First-principles data

According to MS2, CsLiAu2Cl6 (space group I-4m2, no. 119) (P = 4.5 GPa) has a theoretical energy gap of 0.00 eV.